[BEEF-vdW on rev-vdW-DF2 geometries] adsorbate-free Ru(101̄0) surface, ordered monolayer of the amine C12H27N (R-NH2 → RNH2*, R = dodecyl), areal density 4.36 nm⁻², 1-molecule supercell (remark: this kind of calculation missed its lab check; such changes were mostly too negative): WF shift vs. uncoated substrate = -2.80 eV
[r2SCAN+rVV10 on rev-vdW-DF2 geometries] bare Ir(111), ordered monolayer of the amine C18H39N (R-NH2 → RNH2*, R = octadecyl), 5.24 molecules per nm², 1 per cell (remark: this kind of calculation missed its lab check; such changes were mostly too negative): WF shift vs. uncoated substrate = -3.72 eV
[optB88-vdW on rev-vdW-DF2 geometries] adsorbate-free Al(111) surface, ordered monolayer of the phosphonic acid C6H7O3P (R-PO(OH)2 → RPO3H* + ½ H2, R = phenyl), areal density 4.15 nm⁻², 2-molecule supercell (remark: this kind of calculation missed its lab check; such changes were mostly too negative; noisy by about 0.05 eV; a thicker slab binds a little more weakly): WF shift vs. uncoated substrate = -1.87 eV
[optB88-vdW on rev-vdW-DF2 geometries] bare GeO₂(110) in the rutile structure, ordered monolayer of the alcohol C4H10O (R-OH → RO* + H*, R = butyl, H* on a surface anion), areal density 2.8 nm⁻², 1-molecule supercell (remark: this kind of calculation missed its lab check; sensitive to the slab's thickness; such changes were mostly too negative): Φ_coated − Φ_uncoated (step in E_vac at zero band bending) = -1.66 eV
[r2SCAN+rVV10 on rev-vdW-DF2 geometries] bare GaN(10-10), ordered monolayer of the sulfonic acid C12H26O3S (R-SO3H → RSO3* + H*, R = dodecyl, H* on a surface anion), 3.04 molecules per nm², 1 per cell (remark: this kind of calculation missed its lab check; such changes were mostly too negative): Φ_coated − Φ_uncoated (step in E_vac at zero band bending) = -0.33 eV
[optB88-vdW on rev-vdW-DF2 geometries] adsorbate-free Pt(111) surface, ordered monolayer of the sulfonic acid C10H5F17O3S (R-SO3H → RSO3* + ½ H2, R = 1H,1H,2H,2H-perfluorodecyl), areal density 2.5 nm⁻², 1-molecule supercell (remark: this kind of calculation missed its lab check; such changes were mostly too negative; noisy by about 0.05 eV): WF shift vs. uncoated substrate = -0.37 eV
[rev-vdW-DF2] bare TiO₂(110) in the rutile structure, ordered monolayer of the phosphonic acid C18H39O3P (R-PO(OH)2 → RPO3H* + H*, R = octadecyl, H* on a surface anion), areal density 5.23 nm⁻², 2-molecule supercell (remark: this kind of calculation missed its lab check; sensitive to the slab's thickness; such changes were mostly too negative; not every molecule is bonded to the surface; protons moved, so the layer isn't quite the equation's product): Φ_coated − Φ_uncoated (step in E_vac at zero band bending) = -1.60 eV
[optB88-vdW on rev-vdW-DF2 geometries] diamond(111) with complete H termination of the top C atoms, one H each, ordered monolayer of the alkene C14H28 (C-H* + R-CH=CH2 → C-CH2CH2R*, R = dodecyl), areal density 3.65 nm⁻², 1-molecule supercell (remark: this kind of calculation missed its lab check; such changes were mostly too negative): Φ_coated − Φ_uncoated (step in E_vac at zero band bending) = -0.37 eV
[BEEF-vdW on rev-vdW-DF2 geometries] bare Cu(110), ordered monolayer of the carboxylic acid C5H10O2 (R-COOH → RCOO* + ½ H2, R = butyl), 3.72 molecules per nm², 1 per cell (remark: this kind of calculation missed its lab check; such changes were mostly too negative; a thicker slab binds a little more weakly): WF shift vs. uncoated substrate = -0.14 eV
[rev-vdW-DF2] 4H-SiC(0001), with one OH on each top Si atom, ordered monolayer of the silanetriol C12H25F3O3Si (O-H* + R-Si(OH)3 → O-Si(OH)2R* + H2O, R = 12,12,12-trifluorododecyl), 3.49 molecules per nm², 2 per cell (remark: this kind of calculation missed its lab check; on the hexagonally stacked one of this polytype's two terraces; such changes were mostly too negative; the silanes aren't cross-linked; the uncoated slab has two close forms, which differ in work function): Φ_coated − Φ_uncoated (step in E_vac at zero band bending) = 2.11 eV
[BEEF-vdW on rev-vdW-DF2 geometries] bare tetragonal SrTiO3(001), TiO2-ended, ordered monolayer of the thiol C8H18S (R-SH → RS* + H*, R = octyl, H* on a surface anion), 3.3 molecules per nm², 1 per cell (remark: this kind of calculation missed its lab check; such changes were mostly too negative): Φ_coated − Φ_uncoated (step in E_vac at zero band bending) = 0.35 eV
[BEEF-vdW on rev-vdW-DF2 geometries] clean h-La₂O₃(0001) surface, ordered monolayer of the phosphonic acid C6H7O3P (R-PO(OH)2 → RPO3H* + H*, R = phenyl, H* on a surface anion), areal density 2.99 nm⁻², 2-molecule supercell (remark: this kind of calculation missed its lab check; such changes were mostly too negative; protons moved, so the layer isn't quite the equation's product; includes a rearrangement of the surface): Φ_coated − Φ_uncoated (step in E_vac at zero band bending) = -0.50 eV
[optB88-vdW on rev-vdW-DF2 geometries] theta-TaN(0001) terminated by Ta, ordered monolayer of the amine C12H27N (R-NH2 → RNH2*, R = dodecyl), areal density 5.38 nm⁻², 2-molecule supercell (remark: this kind of calculation missed its lab check; such changes were mostly too negative; noisy by about 0.05 eV): WF shift vs. uncoated substrate = -3.12 eV
[rev-vdW-DF2] pristine AlN(101̄0), ordered monolayer of the thiol C2H6S (R-SH → RS* + H*, R = ethyl, H* on a surface anion), areal density 2.59 nm⁻², 2-molecule supercell (remark: this kind of calculation missed its lab check; such changes were mostly too negative): Φ_coated − Φ_uncoated (step in E_vac at zero band bending) = -0.79 eV
[rev-vdW-DF2] adsorbate-free Rh(111) surface, ordered monolayer of the thiol C11H24S (R-SH → RS* + ½ H2, R = undecyl), areal density 5.36 nm⁻², 1-molecule supercell (remark: this kind of calculation missed its lab check; such changes were mostly too negative): WF shift vs. uncoated substrate = -2.02 eV
[BEEF-vdW on rev-vdW-DF2 geometries] bare rutile SnO2(110), ordered monolayer of the alcohol C12H26O (R-OH → RO* + H*, R = dodecyl, H* on a surface anion), 4.66 molecules per nm², 2 per cell (remark: this kind of calculation missed its lab check; sensitive to the slab's thickness; such changes were mostly too negative; protons moved, so the layer isn't quite the equation's product): Φ_coated − Φ_uncoated (step in E_vac at zero band bending) = -2.08 eV
[r2SCAN+rVV10 on rev-vdW-DF2 geometries] pristine RuAl(110), ordered monolayer of the carboxylic acid C11H5F17O2 (R-COOH → RCOO* + ½ H2, R = 1H,1H,2H,2H-perfluorodecyl), areal density 2.66 nm⁻², 1-molecule supercell (remark: this kind of calculation missed its lab check; r2SCAN+rVV10's magnetism here may be an artefact; such changes were mostly too negative): WF shift vs. uncoated substrate = -0.51 eV
[optB88-vdW on rev-vdW-DF2 geometries] adsorbate-free Nb(110) surface, ordered monolayer of the carboxylic acid C5H10O2 (R-COOH → RCOO* + ½ H2, R = butyl), areal density 4.34 nm⁻², 1-molecule supercell (remark: this kind of calculation missed its lab check; such changes were mostly too negative; noisy by about 0.05 eV; a carboxylate has bent over, and binds through its carbon too): WF shift vs. uncoated substrate = -1.16 eV
[BEEF-vdW on rev-vdW-DF2 geometries] adsorbate-free Ag(111) surface, ordered monolayer of the amine C12H27N (R-NH2 → RNH2*, R = dodecyl), areal density 4.63 nm⁻², 1-molecule supercell (remark: this kind of calculation missed its lab check; such changes were mostly too negative): WF shift vs. uncoated substrate = -2.36 eV
[r2SCAN+rVV10 on rev-vdW-DF2 geometries] pristine MgO(100), ordered monolayer of the thiol C18H38S (R-SH → RS* + H*, R = octadecyl, H* on a surface anion), areal density 3.25 nm⁻², 2-molecule supercell (remark: this kind of calculation missed its lab check; such changes were mostly too negative; protons moved, so the layer isn't quite the equation's product): Φ_coated − Φ_uncoated (step in E_vac at zero band bending) = 0.62 eV
[optB88-vdW on rev-vdW-DF2 geometries] adsorbate-free Re(0001) surface, ordered monolayer of the phosphonic acid C8H19O3P (R-PO(OH)2 → RPO3H* + ½ H2, R = octyl), areal density 3.81 nm⁻², 1-molecule supercell (remark: this kind of calculation missed its lab check; such changes were mostly too negative; noisy by about 0.05 eV): WF shift vs. uncoated substrate = -2.39 eV
[BEEF-vdW on rev-vdW-DF2 geometries] bare TiC(100), ordered monolayer of the carboxylic acid C5H10O2 (R-COOH → RCOO* + ½ H2, R = butyl), 3.57 molecules per nm², 1 per cell (remark: this kind of calculation missed its lab check; such changes were mostly too negative): WF shift vs. uncoated substrate = -0.19 eV
[BEEF-vdW on rev-vdW-DF2 geometries] bare CoSi2(111), ending in a Si-Co-Si trilayer, ordered monolayer of the thiol C12H26S (R-SH → RS* + ½ H2, R = dodecyl), areal density 4.1 nm⁻², 2-molecule supercell (remark: this kind of calculation missed its lab check; such changes were mostly too negative): WF shift vs. uncoated substrate = -1.62 eV
[BEEF-vdW on rev-vdW-DF2 geometries] adsorbate-free Ta(110) surface, ordered monolayer of the carboxylic acid C5H10O2 (R-COOH → RCOO* + ½ H2, R = butyl), areal density 3.72 nm⁻², 2-molecule supercell (remark: this kind of calculation missed its lab check; such changes were mostly too negative; a carboxylate has bent over, and binds through its carbon too): WF shift vs. uncoated substrate = -1.26 eV
[r2SCAN+rVV10 on rev-vdW-DF2 geometries] adsorbate-free Au(111) surface, ordered monolayer of the alkyne C6H10 (R-C≡CH → RCC* + ½ H2, R = butyl), areal density 3.92 nm⁻², 2-molecule supercell (remark: this kind of calculation missed its lab check; such changes were mostly too negative; without the herringbone reconstruction): WF shift vs. uncoated substrate = -2.06 eV
[rev-vdW-DF2] pristine TiN(100), ordered monolayer of the sulfonic acid C8H18O3S (R-SO3H → RSO3* + ½ H2, R = octyl), areal density 3.2 nm⁻², 2-molecule supercell (remark: this kind of calculation missed its lab check; such changes were mostly too negative): WF shift vs. uncoated substrate = 0.41 eV
[r2SCAN+rVV10 on rev-vdW-DF2 geometries] α-quartz SiO2(10-10) with 7.6 vicinal silanols per nm², ordered monolayer of the silanetriol C6H8O3Si (O-H* + R-Si(OH)3 → O-Si(OH)2R* + H2O, R = phenyl), 3.82 molecules per nm², 2 per cell (remark: this kind of calculation missed its lab check; such changes were mostly too negative; the silanes aren't cross-linked): Φ_coated − Φ_uncoated (step in E_vac at zero band bending) = -0.69 eV
[optB88-vdW on rev-vdW-DF2 geometries] uncovered (101̄0) surface of hexagonal wurtzite-type ZnO, ordered monolayer of the thiol C11H22S (R-SH → RS* + H*, R = undec-10-enyl, H* on a surface anion), areal density 3.98 nm⁻², 2-molecule supercell (remark: this kind of calculation missed its lab check; such changes were mostly too negative): Φ_coated − Φ_uncoated (step in E_vac at zero band bending) = -0.55 eV
[BEEF-vdW on rev-vdW-DF2 geometries] Si(111), with one OH on each top Si atom, ordered monolayer of the silanetriol C18H40O3Si (O-H* + R-Si(OH)3 → O-Si(OH)2R* + H2O, R = octadecyl), areal density 3.91 nm⁻², 2-molecule supercell (remark: this kind of calculation missed its lab check; such changes were mostly too negative; the silanes aren't cross-linked): Φ_coated − Φ_uncoated (step in E_vac at zero band bending) = 0.14 eV
[r2SCAN+rVV10 on rev-vdW-DF2 geometries] pristine NiAl(110), ordered monolayer of the thiol C12H10S (R-SH → RS* + ½ H2, R = biphenyl-4-yl), areal density 4.33 nm⁻², 2-molecule supercell (remark: this kind of calculation missed its lab check; such changes were mostly too negative): WF shift vs. uncoated substrate = -1.58 eV
[rev-vdW-DF2] hydroxylated (001) surface of monoclinic HfO₂, with 7.6 bridging OH per square nanometre, ordered monolayer of the aminosilane C10H17NSi (O-H* + R-SiMe2(NMe2) → O-SiMe2R* + HNMe2, R = phenyl), areal density 2.53 nm⁻², 2-molecule supercell (remark: this kind of calculation missed its lab check; such changes were mostly too negative): Φ_coated − Φ_uncoated (step in E_vac at zero band bending) = -0.48 eV
[r2SCAN+rVV10 on rev-vdW-DF2 geometries] bare α-Al2O3(1-102), ordered monolayer of the sulfonic acid C4H10O3S (R-SO3H → RSO3* + H*, R = butyl, H* on a surface anion), 2.74 molecules per nm², 2 per cell (remark: this kind of calculation missed its lab check; such changes were mostly too negative): Φ_coated − Φ_uncoated (step in E_vac at zero band bending) = -0.30 eV